Simulation summary

DFT (r2SCAN) run on amorphous Ga-Zn oxide (Ga:Zn = 1:2), O atom (bonded to 3 Zn; 2.52 Å from the defect) at interstitial H (charge -1; as H on metal; nearest metals Ga at 1.6 Å, Zn at 1.7 Å, Zn at 2.8 Å, Ga at 3.1 Å and Zn at 3.4 Å) (remark: not checked against measurements; a learned potential made the glass; usually not the lowest form at this charge; includes a lasting rearrangement of the glass; without the cell's charged background, about 0.2 eV higher per unit of positive charge; with the core hole its sign may differ) finished: O 1s binding energy shift in the initial-state approximation, relative to the O mean in the pristine film = -1.02 eV, initial-state O 1s core-level binding energy shift relative to the same atom in the defect-free structure = -0.42 eV